Simulation summary

When orthorhombic Na₂Ge₄O₉ [Pca2₁] is calculated with HSE, the formation energy is -1.74 eV per atom. We ran MS0 on cubic VRu₂Ga [Pm-3m] and found that its formation energy is -0.58 eV per atom. We ran PET-OMat-S (machine-learned potential) on tetragonal LaRuOsSi₂ [I-4m2] and found that its formation energy is -0.79 eV per atom. We ran GGA-PBEsol on tetragonal Ti₂Ni₄InGa [P4/mmm] and found that its formation energy is -0.34 eV per atom. We ran r²SCAN on UNCl [P4/nmm] and found that its formation energy is -2.04 eV per atom. When VZrCN [R3m] is calculated with GGA-PBEsol, the formation energy is -1.09 eV per atom. We ran GGA-PBEsol on tetragonal AgCuHgSiS₄ [I-4] and found that its formation energy is -0.39 eV per atom. We ran GGA-PBEsol on monoclinic In₄HgTe₃ [P2/c] and found that its formation energy is -0.22 eV per atom. When trigonal AgSnSb [P3m1] is calculated with GGA-PBEsol, the formation energy is 0.08 eV per atom. When TiCoFe4 [F-43m] is calculated with r²SCAN (remark: doubtful), the formation energy is -0.03 eV per atom. We ran LAK on monoclinic Ga₂Al₂AsSb₃ [C2] (remark: doubtful: it includes the strain energy of another functional's geometry) and found that its formation energy is -0.30 eV per atom. When tetragonal Cs₃TaO₄ [I-42m] is calculated with HSE, the formation energy is -2.26 eV per atom. We ran r²SCAN on tetragonal Cs₂NiBr₅ [P4/mmm] and found that its formation energy is -1.40 eV per atom. When hexagonal LaYNi₄Ga₂ [P-6m2] is calculated with GGA-PBEsol, the formation energy is -0.53 eV per atom. We ran rVV10 on monoclinic C₈H₄N₂ [P2₁/c] and found that its formation energy is 0.05 eV per atom. When Mg5RhAg [P4/mmm] is calculated with TM, the formation energy is -0.12 eV per atom.